{"compound": "ordered Ga0.75Al0.25P", "space_group": "P-43m, no. 215", "system": "Ge substitutional on Al, atomically ordered alloy, growth limit most favourable to defect formation, germanium and aluminum chemical potentials of 0 and -1.45 eV, respectively, measured from the elements", "method": "r²SCAN with HSE06 band edges", "remark": "not checked against measurements", "ΔEf(q = +1) with the Fermi energy at the VBM [eV]": -0.98, "midgap formation energy [eV]": 0.17}
{"compound": "InP(110) clean surface", "system": "reaction MeOH → OMe* + H* (dissociative adsorption), 1.47 nm² slab cell", "method": "ωB97M-V//r²SCAN+rVV10", "remark": "not checked against measurements", "E_ads before reaction (negative = bound) [eV]": -1.02, "reaction energy from separated reactants to product [eV]": -0.46}
{"compound": "TiSi2", "space_group": "Fddd", "system": "Co migration by the vacancy mechanism, starting from Co on Si's site and a vacancy of Si, whose lowest pair has Co moved to Ti's site, axes a < b < c", "method": "PBEsol on r²SCAN geometries", "remark": "the same calculation in r2SCAN missed its lab check; an upper bound", "Ea for diffusion at constant cv [eV]": 0.27}
{"compound": "tetragonal HfO2:La,V (P42/nmc, 9.38% La and 9.38% V relative to all cations)", "system": "unstressed, disorder represented by a single Hf26La3V3O64 quasirandom cell", "method": "DFT (LDA)", "remark": "the same calculation in r2SCAN+rVV10 missed its lab check; the polar phase is strongly distorted; the tetragonal cell is distorted, and is tetragonal only on average", "ΔE relative to the polar Pca2_1 phase [meV per formula unit]": -30.5}
{"compound": "Ni at the Σ3 symmetric tilt boundary with (111) boundary plane and [1-10] tilt axis in fcc Al", "system": "one solute per 0.83 nm² of boundary area", "method": "RPBE", "remark": "only its sign in r2SCAN was checked against measurements; may depend on the cell's size", "change in Griffith work of interfacial separation per solute atom (Rice-Wang, negative if embrittling), solute at the energetically preferred site on either fracture surface [eV]": 0.02}
{"compound": "pristine RuAl(110)", "system": "ordered monolayer of the carboxylic acid C5H10O2 (R-COOH → RCOO* + ½ H2, R = butyl), molecules packed at 5.32 per nm², 2 to a cell", "method": "BEEF-vdW on rev-vdW-DF2 geometries", "remark": "not checked against measurements; r2SCAN+rVV10's magnetism here may be an artefact", "energy change per molecule on reaction of the gas with the uncoated surface (negative if energy is released) [eV]": -1.18, "φ (uncoated substrate) [eV]": 4.91}
{"compound": "bare Ir(111)", "system": "N atom (in a molecule with no bond to the surface; bonded to H and 2 Si) of intact adsorbed SiMe3(NHSiMe3), coverage 0.98 per nm²", "method": "PBEsol ΔSCF on r²SCAN+rVV10 geometries", "remark": "not checked against measurements; at best metastable, as a reacted form is lower", "core-level N 1s binding-energy shift (relative to N bonded to H and 2 Si in gaseous SiMe3(NHSiMe3), after adding the adsorbate-free surface's work function) [eV]": -0.79}
{"compound": "dissociation of adsorbed CpH into adsorbed Cp and H on Si/Ti-terminated Ti5Si3(0001)", "method": "RPBE//rev-vdW-DF2", "remark": "not checked against measurements; the program warned about an electronic state", "reaction energy E_rxn, non-interacting separate adsorbates [eV]": -1.39}
{"compound": "CoAl", "space_group": "Pm-3m", "system": "randomly placed interstitial C atoms, 2.8 per 100 lattice sites, begun with parallel moments, atoms at rest, averaged over directions", "method": "LDA + Kubo-Greenwood on PBEsol geometries", "remark": "not checked against measurements", "residual electrical resistivity of the up-spin subband alone (initial moments taken as spin up) [μΩ-cm]": 200, "spin-down residual resistivity (spin antiparallel to the initial moments) [μΩ-cm]": 200}
{"compound": "V_N + Cl near the Al2O3/Al0.25Ga0.75N(0001) interface", "system": "interface 1 (Al2O3 on Ga-polar Al0.25Ga0.75N(0001)), 1.5 Å into the Al0.25Ga0.75N", "method": "HISS", "remark": "one site in one model; the defect moves or rebonds away from this site; not checked against measurements", "Eb(Cl) at constant q = +2 (vs. free Cl atom, Eb > 0 means bound) [eV]": 2.39, "Eb(Cl) at constant q = +1 (vs. free Cl atom, Eb > 0 means bound) [eV]": 0.39, "Cl binding energy Eb (free-atom reference, positive if bound, EF at Al0.25Ga0.75N midgap) [eV]": 2.15}
{"compound": "PH3 adsorbed on Al/Cu-terminated θ-CuAl2(101)", "method": "rev-vdW-DF2", "ΔZPE_ads [eV]": 0.08, "Bader net charge Q_ads [e]": 0.07, "ΔΦ upon adsorption (1 adsorbate per 1.41 nm²) [eV]": -0.42, "wavenumber of the stiffest harmonic adsorbate mode [1/cm]": 2326}
{"compound": "Zn substituting for Al at the Σ5 (310)[001] symmetric tilt grain boundary in L12 Al3Sc", "system": "0.95 solute atoms per nm²", "method": "DFT-r2SCAN", "min. Zn-Al interatomic distance, d_min [Å]": 2.61, "min. Zn-Sc interatomic distance, d_min [Å]": 3.01, "additional expansion perpendicular to the boundary plane vs. the clean boundary [Å]": -0.02}